compound, space group, system, method, result, experiment
PdMg2, I4/mmm, -, "phonons alone in r2SCAN, at 300 K", electronic mean free path ℓ at T = 300 K calculated with r²SCAN 21.3 nm, -
CsLaSe2, R-3m, -, HSE06, calculated E_g 2.90 eV, -
Cu2SrO2, I4_1/amd, -, r2SCAN+rVV10, D_calc 5.71 g/cm^3; E_hull (compound itself excluded from the hull) 41 meV/atom; cohesion energy 4.73 eV/atom, "density = 5.54 g/cm³ (single crystal, X-ray density, X-ray diffraction)"
Ag5Te2Br, P4/ncc, -, r²SCAN, atomic volume 24.0 A^3/atom, -
GaPtZr, F-43m, -, r²SCAN, D_calc 9.88 g/cm^3; E_hull (compound itself excluded from the hull) 146 meV/atom; cohesion energy 5.67 eV/atom; Fermi-level density of states 1.11 per eV per atom, -
Mg2Rb2HF5, P4/mmm, -, r²SCAN, formation energy from the elements -3.00 eV/atom, -
LiKS, P4/nmm, -, r²SCAN, magnetic moment 0.00 μB/atom, -
Sn5Sb4Te3, P3m1, -, r2SCAN+rVV10, atomic volume 30.0 A^3/atom, -
Na2NiSe2, Cmc21, "gap: own, wavelength: 589, thickness: 500", "r2SCAN with independent particles and r2SCAN's gap, at long wavelengths", zero-frequency IPA refractive index n(0) 2.82; static birefringence Δn (IPA) 0.772, -
Zr4CN3, Pm-3m, -, "r2SCAN, for the best-conducting or the mean polarisation", lowest plasmon energy for the electric field along the most conductive direction or averaged over directions 2.61 eV, -
VTlO3, R-3, -, HSE06+D3, atomic volume 15.5 A^3/atom, -
Ni2UO6, C2/m, -, r2SCAN+U, max. atomic moment 1.00 Bohr magnetons; μ_0M_s 0.24 T, -